Computed values

amorphous ZrO2, reaction Zr-O + NH3 → Zr-NH2 + H-O of one molecule with one Zr-O bond, at one 2.02 Å bond picked for a low transition state, with the attacked Zr bonded to 6 O, and the leaving O to 3 Zr at angles of 130° and 132° to the bond | transition-state theory on r²SCAN+rVV10 (remark: not checked against measurements; a learned potential made the glass; other bonds change too; the search is unsure in glasses with a metal; includes the molecule's move from another atom, where it may react more easily; the attacked bond doesn't fully break; no tunnelling or back reaction) | log10 of the rate constant in s⁻¹ (once the molecule is beside the bond, 400 °C) 8.2 | log10 of the rate constant in s⁻¹ (once the molecule is beside the bond, 900 °C) 10.3
NH₂-terminated α-cristobalite SiO₂(101) surface (4.9 groups per nm²), reaction N-H* + HfCl4 → N-HfCl3* + HCl (first ligand exchange), A = 1.63 nm² per surface cell | r²SCAN+rVV10 (remark: not checked against measurements; the surface is metastable, as it has a lower form) | adsorption energy before reaction (negative if bound) -1.72 eV | reaction energy (from the separated reactants to the separated products) -0.28 eV | reaction energy (from the separated reactants to the adsorbed products, before desorption) -0.59 eV | desorption energy of the gaseous product 0.31 eV